Calculated properties

Formula & System & Method & Remark & Result \\
\hline
step Al(CH3)Cl* → AlCl* + CH3* on the θ phase of CuAl2, (101) facet, Al/Cu-terminated & - & harmonic transition-state theory on optB88-vdW//rev-vdW-DF2 & the same calculation in rev-vdW-DF2 missed its lab check on barriers & log10 of the forward rate coefficient in s⁻¹ at 200 °C 4.2; log10 of the forward rate coefficient in s⁻¹ at 300 °C 5.5; log10 of the forward rate coefficient in s⁻¹ at 400 °C 6.4; log10 of the reverse rate constant in s⁻¹ at 300 °C, per site at unit coverages 6.8 \\
reaction Ru(EtCp)2* → Ru(cyclo[C(CH2CH3)CCHCHCH])(EtCp)* + H* on Ru(10-15) precovered with 5.9 CO per nm² & slab area 1.69 × 10⁻¹⁴ cm² per cell & harmonic transition-state theory on r2SCAN+rVV10//rev-vdW-DF2 & the same calculation in rev-vdW-DF2 missed its lab check on clean surfaces' barriers; an adsorbate's ring lies on the surface, and has nearly left its metal; the barrier may be too low, as DFT didn't follow the whole path; may be too fast, as any rise to the separated fragments isn't counted & log10 of the forward rate coefficient in s⁻¹ at 200 °C 11.6; log10 of the forward rate coefficient in s⁻¹ at 300 °C 11.9; log10 of the forward rate coefficient in s⁻¹ at 400 °C 12.0 \\
formation of Al* and I* from AlI* on a Ni2Al3(10-11) slab with Al termination & - & harmonic transition-state theory on r2SCAN+rVV10//rev-vdW-DF2 & the same calculation in rev-vdW-DF2 missed its lab check on barriers & log10 of the forward rate coefficient in s⁻¹ at 200 °C 10.1; log10 of the forward rate coefficient in s⁻¹ at 300 °C 10.5; log10 of the forward rate coefficient in s⁻¹ at 400 °C 10.8; log10 of the reverse rate constant in s⁻¹ at 300 °C, per site at unit coverages 6.1; log10 of the reaction probability per incident gas molecule at 300 °C 0.0 \\
dissociation of adsorbed CH3CH2CH2C into adsorbed CH3CH2CHC and H on the Co/Si-terminated CoSi2(110) surface & - & harmonic transition-state theory on RPBE//rev-vdW-DF2 & - & log10 of the forward rate coefficient in s⁻¹ at 200 °C 2.9; log10 of the forward rate coefficient in s⁻¹ at 300 °C 4.6; log10 of the forward rate coefficient in s⁻¹ at 400 °C 5.8; log10 of the reverse rate constant in s⁻¹ at 300 °C, per site at unit coverages 6.5 \\
SiH3Cl* → SiH3* + Cl* on the Si-terminated Mo3Si(110) surface with 3.7 PF3/nm² preadsorbed & slab area 1.35 × 10⁻¹⁴ cm² per cell & harmonic transition-state theory on rev-vdW-DF2 & this method missed its lab check on clean surfaces' barriers; the layer rearranges into a higher form than its reference, and a lower one may exist & log10 of the forward rate coefficient in s⁻¹ at 200 °C 8.6; log10 of the forward rate coefficient in s⁻¹ at 300 °C 9.3; log10 of the forward rate coefficient in s⁻¹ at 400 °C 9.8; log10 of the reverse rate constant in s⁻¹ at 300 °C, per site at unit coverages 8.4; log10 γ (reaction probability per gas-phase collision with the surface, no blocking by the layer, 300 °C) -0.5 \\
reaction Al(MeCp)Cl* → AlCl* + (MeCp)* on Al-terminated D023-ZrAl3(110) & - & harmonic transition-state theory on rev-vdW-DF2 & this method missed its lab check on barriers & log10 of the forward rate coefficient in s⁻¹ at 200 °C 8.1; log10 of the forward rate coefficient in s⁻¹ at 300 °C 8.9; log10 of the forward rate coefficient in s⁻¹ at 400 °C 9.5; log10 of the reverse rate constant in s⁻¹ at 300 °C, per site at unit coverages 10.5 \\
reaction HfHCpCl2* → HfHCpCl* + Cl* on Hf/N-terminated HfN(100) & - & harmonic transition-state theory on RPBE//rev-vdW-DF2 & - & log10 of the forward rate coefficient in s⁻¹ at 200 °C 8.8; log10 of the forward rate coefficient in s⁻¹ at 300 °C 9.4; log10 of the forward rate coefficient in s⁻¹ at 400 °C 9.9; log10 of the reverse rate constant in s⁻¹ at 300 °C, per site at unit coverages 7.8 \\
the reaction cyclo[C(CH3)(SiI2)CHCHCHCH]* → cyclo[C(CH3)(SiI)CHCHCHCH]* + I* on Sc/Si-terminated ScSi(010) (axes c < a < b) & - & harmonic transition-state theory on rev-vdW-DF2 & this method missed its lab check on barriers; a pose with a barely broken bond is lower; further bonds break past the saddle & log10 of the forward rate coefficient in s⁻¹ at 200 °C 10.7; log10 of the forward rate coefficient in s⁻¹ at 300 °C 11.0; log10 of the forward rate coefficient in s⁻¹ at 400 °C 11.2 \\